Simulation summary

[LAK on r2SCAN geometries] amorphous In-Ga-Zn oxide (In:Ga:Zn = 2:1:3), Zn atom (bonded to 4 O at 1.92 to 2.03 Å), defect-free, quenched sample 5 (remark: such values missed their lab check; a learned potential made the glass): quadrupole coupling C_Q of ⁶⁷Zn = 24.0 MHz
[DFT-r2SCAN] monoclinic zirconia (P2₁/c), Si–Al defect pair (Si_Zr–Al_Zr), in the q = -1 charge state: Bader charge of O (one atom 2.9 Å from the defect's centre, the lower in value of 2 sorts there) = -1.49 e, Bader charge of O (one atom 2.9 Å from the defect's centre, the higher in value of 2 sorts there) = -1.38 e, Bader charge of Zr (one atom 3.1 Å from the defect's centre) = 2.64 e, Bader charge of O (one atom 3.4 Å from the defect's centre) = -1.29 e, Bader charge of O (one atom 3.5 Å from the defect's centre) = -1.42 e, Bader charge of O (one atom 3.9 Å from the defect's centre) = -1.29 e
[DFT-HSE06] N on Si's site with added H near the interface of pseudomorphic Si0.75Ge0.25 on Si(001), 7.9 Å into the Si0.75Ge0.25 from interface 1 (remark: one site in one model): net spin moment (charge state +1) = 1 μB, largest Hirshfeld spin of one atom, on Ge (charge state +1) = 0.41 μB
[r2SCAN+rVV10] hydroxylated α-cristobalite SiO₂(101) (single silanols, 4.9 OH/nm²), reaction O-SiH2(NHtBu)* + HCOOH → O-SiH2(O2CH)* + tBuNH2 (co-reactant's ligand exchange; following O-H* + SiH2(NHtBu)2 → O-SiH2(NHtBu)* + tBuNH2; the grafted Si is bonded to one O of the surface), 1.63 nm² surface cell (remark: the saddle covers only a later part of the step; charges from the smooth valence density): Bader charge of the reacting Si atom at the transition state = 2.93 e, Bader charge of the reacting N atom at the transition state = -1.45 e, Bader charge of the reacting H atom at the transition state = 0.55 e
[PBEsol on HSE06 geometries] monoclinic hafnium oxide, W–Sc defect pair (W_Hf–Sc_Hf), charge 0, spin 1/2, about C1 symmetry, nucleus: Hf with 7 O at 2.04 to 2.23 Å, 3.42 Å from the atom with the most spin: net spin on the atom (in its Voronoi cell) = 0.008 electrons
[r2SCAN+rVV10] amorphous phase of GeSe₂, reaction Ge-Se + HF → Ge-F + H-Se of one molecule with one Ge-Se bond, reaction product at one 2.56 Å bond chosen for a low-energy saddle point, where the attacked Ge had 2 Se neighbours and the leaving Se had 2 Ge, its other bond lying at 111° to this one (remark: a learned potential made the glass): Bader charge of the attacked Ge = 0.99 e, Bader charge of the leaving Se = -0.19 e, Bader charge of the molecule's F = -0.77 e, Bader charge of the transferred H = 0.04 e
[DFT-r2SCAN] a-InGaO (In:Ga = 2:1), O atom (bonded to 3 In; 3.33 Å from the defect) at an O vacancy holding two H (charge 0; as two H on metals; the missing O was bonded to 4 In; nearest metals In at 2.2 Å, In at 2.2 Å, In at 2.3 Å, In at 2.4 Å and Ga at 3.7 Å) (remark: not checked against measurements; a learned potential made the glass; with the core hole its sign may differ): initial-state O 1s binding-energy shift (relative to its element's mean in the defect-free film) = 0.14 eV, initial-state O 1s binding-energy shift (relative to the same atom without the defect) = 0.22 eV
[DFT-r2SCAN] IrAl (Pm-3m), Sb migration by the vacancy mechanism, on Ir's site, paired with a vacancy of Ir: Bader charge of Sb (in the lowest state) = -0.52 e, magnetic moment of Sb (in the lowest state) = 0 μB, relaxation volume (in the lowest state) = 6.1 Å³, shortest Sb-Al distance (in the lowest state) = 2.67 Å, shortest Sb-Ir distance (in the lowest state) = 2.83 Å